Simulation summary

Task: estimate the WC result for FeAu3C6N6 in #162.
Answer: DOS within ~0.4 eV of EF 0.446 states/eV per atom, spin polarization near the Fermi level -20.78 % and largest on-site spin moment 0.278 μ_B

Q: What does DFT (r2SCAN) give for MnFe2In3 in P4/mmm (remark: not the ground state; doubtful: it relaxed to a cell whose proportions differ from the given one's by over 8%)?
A: The wavenumber of the lowest-lying optical phonon at the Brillouin zone centre (negative if imaginary) is 60.03 cm-1.

Q: What does DFT (r2SCAN) give for Ca2Au4GaGe3 in #115?
A: The volume per atom is 20.4 A^3/atom.

Q: What does hybrid DFT (HSE06) give for Nb4AlGeC2 in P-6m2?
A: The ΔEf is -0.67 eV per atom.

Q: What does DFT (r2SCAN) give for Ru5CoNi2 in I4/mmm?
A: The calculated bandgap energy is 0.00 eV.

Task: estimate the rVV10 result for C10H10Br4N2Pt in #12 (+4.5% shear, axes [001] and [010]).
Answer: me* 2.81 mₑ

Task: estimate the hybrid DFT (HSE06) result for CdZn3O4 in #115.
Answer: unit cell dimension a 3.315 angstrom, lattice constant c 9.486 angstrom, calculated density 5.935 g/cm3, average nearest-neighbour interatomic distance 2.016 angstrom, d_min(O–first shell) 1.992 angstrom and maximum first-shell O–neighbour separation r_max 2.187 angstrom

Q: What does PET-OMat-S (machine-learned potential) give for IrIn4 in #229?
A: The volume per atom is 25.1 A^3/atom.

Q: What does DFT (r2SCAN) give for CaIn2Pb in #123?
A: The C13 is 32.18 GPa, the C33 is 64.41 GPa, the C44 is 18.62 GPa, the polycrystalline Poisson's ratio ν (Hill average) is 0.316, the aggregate compressional wave velocity VP is 3.018 km/s and the vt (polycrystal) is 1.567 km/s.

Task: estimate the SCAN result for A15 Cr3Si (+1% isotropic strain within the (001) plane).
Answer: calculated bandgap energy 0.00 eV
In experiments on unstrained Cr3Si (A15, Pm-3n), the band gap is 0 eV (metallic, no gap).

Q: What does DFT (r2SCAN) give for B5P2As2Sb in R3m?
A: The direction-averaged hole mass mh (harmonic mean) is 0.298 mₑ.

Task: estimate the DFT (r2SCAN) result for MoAl8 in #139.
Answer: wavenumber of the lowest-lying optical phonon at the Brillouin zone centre (negative if imaginary) 124.2 cm-1

Q: What does hybrid DFT (HSE06) give for Cd4MnPd5 in P4/mmm (spins ferromagnetic)?
A: The DOS within ~0.4 eV of EF is 0.278 states/eV per atom, the spin polarization near the Fermi level is -2.79 % and the largest on-site spin moment is 4.484 μ_B.

Q: What does DFT (PBEsol) give for A15 Zr3Au (-3% isotropic strain within the (110) plane)?
A: The DOS within ~0.2 eV of EF is 1.046 states/eV per atom, the energy difference ΔE with respect to the unstrained lattice is 24.99 meV atom⁻¹ and the ⟨σ∥⟩ (tension positive) is -7.103 GPa.

Q: What does SevenNet-l3i5 (machine-learned potential) give for Zr4PtCu in I422?
A: The volume per atom is 19.9 A^3/atom.

Task: estimate the rVV10 result for Hf5PbSe8 in #12.
Answer: DOS within ~0.4 eV of EF 0.490 states/eV per atom